DFT results

## Pd₂Ga₃ in P3̄m1
HISS results
electronic density of states near the Fermi level (within about 0.2 eV): 0.221 states/eV per atom

## ordered Ta₀.₅Nb₀.₅C in I4₁/amd
BEEF-vdW results
electronic density of states near the Fermi level (within about 0.2 eV): 0.352 states/eV per atom

## LaAu₂Zn₂ in I4/mmm
WC results
electronic density of states near the Fermi level (within about 0.2 eV): 0.579 states/eV per atom

## FeCoAl₂ in Fm3̄m, at 10 GPa
MS2 results
electronic density of states near the Fermi level (within about 0.2 eV): 0.406 states/eV per atom
⟨vF⟩: 5.047 10⁵ m/s

## ZrNiAuAl in P-6m2
HSEsol results
electronic density of states near the Fermi level (within about 0.2 eV): 0.401 states/eV per atom

## SnMoGe₂ in Pmc2₁, at the lattice parameters of SnPbGe₂
HSE06 results
electronic density of states near the Fermi level (within about 0.2 eV): 0.144 states/eV per atom
spin polarisation near the Fermi level: 97.64 %
largest local magnetic moment (spin contribution): 1.978 μB

## HfSeTe in P3m1
LDA results
electronic density of states near the Fermi level (within about 0.2 eV): 0.204 states/eV per atom
⟨vF⟩: 3.369 10⁵ m/s

## Mo₂TaW₂N₅ in P3m1
OFR2 results
electronic density of states near the Fermi level (within about 0.2 eV): 0.452 states/eV per atom

## Ti2AgB2 in Cmmm
r2SCAN results
electronic density of states near the Fermi level (within about 0.2 eV): 0.473 states/eV per atom

## SrLaYAg in P4mm
r2SCAN results
electronic density of states near the Fermi level (within about 0.2 eV): 1.283 states/eV per atom
⟨vF⟩: 2.438 10⁵ m/s
unscreened plasma energy averaged over polarisation directions: 2.753 eV
ħω_p,ab: 3.062 eV
free-carrier plasma energy in the c direction: 1.995 eV
direction-averaged ρλ: 20.89 10⁻¹⁶ Ω m²

## La2Ni3Ge in P-6m2
MS0 results
electronic density of states near the Fermi level (within about 0.2 eV): 0.659 states/eV per atom

## LaAg₂GeSi in I4mm
vdW-DF3-opt2 results
electronic density of states near the Fermi level (within about 0.2 eV): 0.258 states/eV per atom

## Ti₄CN₂ in I4/mmm, at the lattice parameters of Hf₄CN₂
PBEsol results
electronic density of states near the Fermi level (within about 0.2 eV): 0.728 states/eV per atom

## Ru₂GeZn in P4/mmm
LDA results
electronic density of states near the Fermi level (within about 0.2 eV): 0.997 states/eV per atom
⟨vF⟩: 3.719 10⁵ m/s

## HfAu₄Ag in C2/m
optB88-vdW results
remark: doubtful: the cell's symmetry or starting geometry may have kept it from a lower structure
electronic density of states near the Fermi level (within about 0.2 eV): 0.509 states/eV per atom

## MoRu₃ in Pmm2
HSE06 results
electronic density of states near the Fermi level (within about 0.2 eV): 0.715 states/eV per atom
⟨vF⟩: 5.524 10⁵ m/s

## BaLaRh₂Ge₂ in P4mm
r2SCAN results
electronic density of states near the Fermi level (within about 0.2 eV): 0.595 states/eV per atom
unscreened plasma energy averaged over polarisation directions: 2.377 eV
ħω_p,ab: 2.638 eV
free-carrier plasma energy in the c direction: 1.744 eV
direction-averaged ρλ: 29.39 10⁻¹⁶ Ω m²
product of resistivity and electron mean free path in the ab plane: 23.78 10⁻¹⁶ Ω m²

## ScRuNiIn in F4̄3m
PBEsol results
electronic density of states near the Fermi level (within about 0.2 eV): 0.347 states/eV per atom
⟨vF⟩: 3.720 10⁵ m/s
Hill-averaged shear modulus GH: 63.83 GPa
Hill-averaged Young's modulus: 168.3 GPa
stiffness matrix element C11: 213.8 GPa
stiffness matrix element C12: 125.0 GPa

## Y2RhSi2 in P4/mbm
AM05 results
electronic density of states near the Fermi level (within about 0.2 eV): 0.503 states/eV per atom

## Hf₂InN in P6₃/mmc
HSE06 results
electronic density of states near the Fermi level (within about 0.2 eV): 0.301 states/eV per atom

## BaLaIn₂ in P4/mmm
r2SCAN results
electronic density of states near the Fermi level (within about 0.2 eV): 0.593 states/eV per atom
⟨vF⟩: 4.803 10⁵ m/s

## ordered Nb₂Ge₀.₅Si₀.₅N in P6̄m2
LDA (VWN) results
electronic density of states near the Fermi level (within about 0.2 eV): 0.479 states/eV per atom

## Ru₃Sn₂Si in Cmmm
r2SCAN results
electronic density of states near the Fermi level (within about 0.2 eV): 0.304 states/eV per atom

## Sc₃Se₂S₂ in C2/m
HSE06 results
electronic density of states near the Fermi level (within about 0.2 eV): 0.229 states/eV per atom
Hill-averaged shear modulus GH: 46.30 GPa
Hill-averaged Young's modulus: 112.5 GPa
ν (Hill average): 0.214
isotropic aggregate VP: 5.638 km s⁻¹
isotropic aggregate VS: 3.399 km s⁻¹

## Rh₃Ni₂ in C2/m
HSE06 results
electronic density of states near the Fermi level (within about 0.2 eV): 0.849 states/eV per atom

## Ta₂Zr₃ in Fmmm
PBEsol results
electronic density of states near the Fermi level (within about 0.2 eV): 1.555 states/eV per atom
Hill-averaged shear modulus GH: 21.11 GPa
Hill-averaged Young's modulus: 59.82 GPa
ν (Hill average): 0.416
isotropic aggregate VP: 3.750 km s⁻¹
isotropic aggregate VS: 1.418 km s⁻¹

## Rh₇Al in Fm3̄m
OFR2 results
electronic density of states near the Fermi level (within about 0.2 eV): 0.960 states/eV per atom

## TaGa in Cmcm
AM05 results
electronic density of states near the Fermi level (within about 0.2 eV): 0.230 states/eV per atom
⟨vF⟩: 4.972 10⁵ m/s

## TiPtS₂Se₂ in P3m1, uniaxial strain ε = -3% along [11̄00]
rVV10 results
electronic density of states near the Fermi level (within about 0.2 eV): 0.203 states/eV per atom
strain-induced change in total energy: 6.411 meV/atom
tension-positive uniaxial stress: -3.186 GPa

## HfZrBi in I4/mmm
AM05 results
electronic density of states near the Fermi level (within about 0.2 eV): 0.777 states/eV per atom

## ScTaTi₂P₂ in I4mm
r²SCAN+rVV10 results
electronic density of states near the Fermi level (within about 0.2 eV): 0.413 states/eV per atom

## C₃Ge₃Si₂ in Pmm2
HSE06 results
electronic density of states near the Fermi level (within about 0.2 eV): 0.094 states/eV per atom